{"compound": "double perovskite Ba2ZnMoO6", "method": "DFT-r2SCAN", "cell volume per atom [A^3/atom]": 13}
{"compound": "CsBaPO4 (10-2) surface", "space_group": "P2_1/m", "method": "DFT-r2SCAN", "E_surf [J/m2]": 0.3}